Computed values

| Crystal | Symmetry | Theory | Bulk modulus [GPa] |
|---|---|---|---|
| NaCs3Se | Pm-3m, cubic | DFT (PBEsol) | 8 |
| Al9Pt2Sr | P6/mmm, hexagonal | MACE-MPA-0 (machine-learned potential) | 87 |